formula, symmetry, case, functional, metastable transition level above valence band (+2/+1) [eV], metastable transition level above valence band (+1/0) [eV]
monoclinic hafnium oxide, P2_1/c, Sn–vacancy defect pair (Sn(Hf)–V(O)), r2SCAN, 2.48, 2.00